Computed values

## orthorhombic Ca3GeO in Imma, +2% uniaxial strain along [100], other dimensions held
PET-OMat-S+D3(BJ) (machine-learned potential) results
energy difference ΔE with respect to the unstrained lattice: 3.219 meV atom⁻¹
uniaxial tensile stress (negative in compression): 2.459 GPa

## monoclinic Pt2TiS2Se4 in Cm, +1.5% shear strain between [100] and [010]
r²SCAN+D3(BJ) results
energy difference ΔE with respect to the unstrained lattice: 0.678 meV atom⁻¹
τ_shear: 0.697 GPa

## trigonal GaSrSiH in P3m1, +1.2% biaxial strain in the (10-10) plane
SOGGA results
energy difference ΔE with respect to the unstrained lattice: 1.784 meV atom⁻¹
half-trace of the in-plane stress tensor (compression negative): 1.369 GPa

## NaCaIrH6 in P4/nmm, +1.6% biaxial strain in the (001) plane, other dimensions held
CHGNet 0.3.0 (machine-learned potential) results
energy difference ΔE with respect to the unstrained lattice: 1.471 meV atom⁻¹
half-trace of the in-plane stress tensor (compression negative): 1.268 GPa